First-principles data

Calculations on monoclinic Mo₃S₃Se₂Te (No. 8) (under biaxial strain of -0.75% in the (001) plane) with GFN1-xTB (tight binding) (remark: doubtful: it relaxed to a cell whose proportions differ from the given one's by over 8%) yield a mean atomic volume of 18.6 Å³ per atom.
With AM05, we obtain for monoclinic InB₃P₂Sb₂ (No. 5) (remark: doubtful: it includes the strain energy of another functional's geometry) a ΔH_f of 0.21 eV per atom.
Calculations on tetragonal BaPbF₄ (No. 123) with DD-r2SCANH yield a calculated VBM–CBM gap of 7.21 eV.
Calculations on monoclinic Au₄AgIn (No. 12) (+0.8% strain applied along the [001] axis) with r2SCAN yield a lowest zone-centre optic mode frequency (negative when imaginary) of 39.87 1/cm.
Calculations on tetragonal ordered Mg₀.₅Cd₀.₂₅Zn₀.₂₅O (No. 115) (-0.5% strain applied along the [001] axis) with r2SCAN yield a unit-cell parameter a of 3.314 Å, a unit-cell edge length c of 9.325 Å, a mass density of 4.708 g/cc, a mean nearest-neighbour distance of 2.001 Å, a shortest O nearest-neighbour distance of 1.973 Å and a distance from O to its farthest first-shell neighbor of 2.187 Å.
Calculations on BaMgAsBr (P4/nmm) with vdW-DF2 yield an average electron effective mass of 0.29 m₀.
With SG4, we obtain for tetragonal CsKNaLuF₆ (No. 82) (remark: doubtful: the cell and its end members may not have kept one structure) a ΔE_mix vs. I4/m K₂NaLuF₆ and I4/m Cs₂NaLuF₆ of 7.750 meV per atom.
Calculations on tetragonal PdPtS₂ (No. 98) with r2SCAN yield a mass density of 8.094 g/cc, a mean nearest-neighbour distance of 2.324 Å, a unit-cell parameter a of 4.942 Å, a unit-cell edge length c of 12.29 Å, a Pt–neighbour distance averaged over the 4 closest atoms of 2.322 Å and a Pd–neighbour distance averaged over the 4 closest atoms of 2.330 Å.
With SevenNet-0 (machine-learned potential), we obtain for trigonal SrIr₂O₆ (No. 162) (+5.4% [11-20]/[1-100] shear strain) an E_strained − E_unstrained of 2.929 meV per atom and a shear component of the stress tensor of 1.225 GPa.
With PBEsol, we obtain for trigonal SrBi₂O₆ (No. 162) (at 3 GPa) (remark: without LO-TO splitting) a highest-frequency Γ mode without LO–TO splitting of 578 1/cm.
With PET-MAD-S 1.6 (machine-learned potential), we obtain for PbSi3CGe3 (Pmm2) a bulk modulus of 82 GPa.
Calculations on Zr4RuCu (Cmmm) (-1% biaxial strain in the (100) plane) with HISS yield a DOS near E_F (about ±0.2 eV) of 0.484 states/eV per atom, an E_strained − E_unstrained of 2.701 meV per atom and a ⟨σ_∥⟩ (tension positive) of -2.219 GPa.
Calculations on triclinic Sr₂In₂Si₂PN₅ (No. 1) with r2SCAN yield a static k value of 14.4.
Calculations on Zr2CSi (Pmc21) with r2SCAN yield a ΔH_f of -0.52 eV per atom.
With r2SCAN, we obtain for tetragonal MgZrGa₂ (No. 123) a Debye temperature from elastic constants of 416.4 K.
Calculations on MgAg2SiSe4 (I-4) with PET-OMat-S (machine-learned potential) yield a ΔH_f of -0.52 eV per atom.
With HSE06, we obtain for triclinic MnSnF₆ (No. 2) (in the CuSnF₆ lattice) a largest local spin magnetic moment μ_spin of 4.433 Bohr magnetons.
Calculations on cubic RhPTe (No. 198) with LDA yield a mean atomic volume of 17.8 Å³ per atom.
Calculations on monoclinic Au₂Ge₂BiSb (No. 6) (-0.5% strain applied along the [001] axis) with r2SCAN+SOC yield a mean atomic volume of 22.9 Å³ per atom.
With PET-OMat-S (machine-learned potential), we obtain for hexagonal ordered NbAs₀.₄P₀.₆ (No. 187) a ΔH_f of -0.86 eV per atom.
With LDA, we obtain for rhombohedral ordered Mg₀.₆Zn₀.₄S₀.₆Se₀.₄ (No. 160) a hole effective mass m_h* harmonically averaged over directions of 0.343 m₀.
Calculations on InAl3As4 (P-43m) with HSE06 yield a calculated VBM–CBM gap of 2.19 eV.
Calculations on C54 TiSi₂ (No. 70) with MS-PBEl yield a DOS near E_F (about ±0.2 eV) of 0.353 states/eV per atom.
Calculations on tetragonal Mg₃Pt₂Au (No. 123) (under biaxial strain of +1.5% in the (110) plane) with r2SCAN yield a strain component in the direction normal to (110) of -1.459 %.
With HSE06, we obtain for Mg3V2O8 (Cmce) (+1.5% biaxial strain in the (100) plane) a calculated direct gap E_g,dir of 4.937 eV. In the lab, unstrained Mg3V2O8 (Cmce) shows an optical gap of 3.85 eV (fundamental absorption boundary, optical absorption).
With HSE06, we obtain for monoclinic KICl (No. 8) a calculated VBM–CBM gap of 2.98 eV.
With r2SCAN, we obtain for cubic Au₇Cu (No. 225) a ΔH_f of 0.00 eV per atom.
Calculations on cubic Rh₂CuSn (No. 225) (in the Rh₂CuGe lattice) with mBEEF yield a calculated VBM–CBM gap of 0.00 eV.
With HSE06+D3(BJ), we obtain for monoclinic CH₅NO₂ (No. 7) (at 2 GPa) a lowest zone-centre optic mode frequency (negative when imaginary) of 58.03 1/cm.
With r2SCAN+D3(BJ), we obtain for triclinic Sc₄LiMg (No. 2) a mean atomic volume of 22.8 Å³ per atom.
Calculations on LuCoH6 (R-3m) with SevenNet-l3i5 (machine-learned potential) yield a lowest zone-centre optic mode frequency (negative when imaginary) of 114.8 1/cm.
Calculations on trigonal In₄Al₂As₃Bi₃ (No. 156) with HLE17 yield a calculated VBM–CBM gap of 0.00 eV.